DFT results

Li1 Na1 S1 [P4/nmm] (temperature: 300, carriers: holes, doping: 19) was studied in derived from HSE06 and from r²SCAN's bands with HSE06's correction to the gap (with spin-orbit coupling), where its calculated band-gap energy (incl. SOC) equals 4.17 eV.
Be4 S5 Zn1 [Cmc21] (temperature: 300, bands: hse06, carriers: holes, doping: 19) was studied in derived from HSE06 and from r²SCAN's bands fitted to HSE06's (with spin-orbit coupling), where its calculated band-gap energy (incl. SOC) equals 4.72 eV.
Within r²SCAN's bands with HSE06's correction to the gap (with spin-orbit coupling), Al1 Cu1 S1 Se1 [Pmm2] (temperature: 300, carriers: holes, doping: 19) is found to have a calculated band-gap energy (incl. SOC) of 2.19 eV.
CuBSe2 [P-4m2] (temperature: 300, carriers: holes, doping: 19) was studied in derived from HSE06 and from r²SCAN's bands with HSE06's correction to the gap (with spin-orbit coupling), where its calculated band-gap energy (incl. SOC) equals 1.27 eV.
Mg1 O2 Zn1 [I41/amd] (temperature: 300, bands: hse06, carriers: holes, doping: 19) was studied in derived from HSE06 and from r²SCAN's bands fitted to HSE06's (with spin-orbit coupling), where its calculated band-gap energy (incl. SOC) equals 3.75 eV. Measurements on Mg0.5Zn0.5O (alloy) find a band gap of 4.5 eV (film, metastable solid solution).
Within HSE06, C5 O15 Pb4 Sn1 [P1] is found to have a calculated band-gap energy (incl. SOC) of 3.96 eV.